DFT results

a-SiO2 surface at a coverage of 4.1 F nm⁻², etch step (*O)3SiF + FNO(g) → (*O)2SiF2 + *ONO (FNO breaking the Si-O back bond), attack on the 1.64 Å bond of the Si with pre-reaction bonds to F (1.56 Å) and O (1.61, 1.62, 1.64 Å), in a cell of 1.45 nm² | transition-state theory on rev-vdW-DF2//r2SCAN+rVV10 (remark: r2SCAN+rVV10 missed its lab check on barriers; a lower path may exist; one patch of a glass that a learned potential made; one site of one small amorphous model; the surface is metastable, as it has a lower form) | log₁₀ of the barrier-crossing rate (s⁻¹ per free site) from the gas phase at 25 °C and 1 Torr: -5.4 | log₁₀ of the barrier-crossing rate (s⁻¹ per free site) from the gas phase at 250 °C and 1 Torr: -2.5 | log₁₀ of the barrier-crossing rate (s⁻¹ per free site) from the gas phase at 600 °C and 1 Torr: -0.8 | decadic logarithm of the barrier-crossing rate constant in s⁻¹ from the adsorbed state at 25 °C: 1.5 | decadic logarithm of the barrier-crossing rate constant in s⁻¹ from the adsorbed state at 250 °C: 6.1 | decadic logarithm of the barrier-crossing rate constant in s⁻¹ from the adsorbed state at 600 °C: 8.6